Calculated properties

Compound	Case	Functional	Remark	Result
HfF4(100) surface with one added formula unit of HfF4	reaction Hf(hfac)2* + 2 F* → HfF2(hfac)2(g) at the added Hf atom (originally bonded to 6 F), A = 1.52 nm² per surface cell	HSE06-D3(BJ)//r²SCAN+rVV10	not checked against measurements	desorption energy (E_des) of the etch product 2.40 eV
cleavage of NH* to H* + N* on Mo(110) predosed to a coverage of 12.5 NH/nm²	lateral cell area: 1.12 nm²	rev-vdW-DF2	this method missed its lab check on clean surfaces' barriers; the layer rearranges into a higher form than its reference, and a lower one may exist	forward activation barrier from the adsorbed reactant 1.37 eV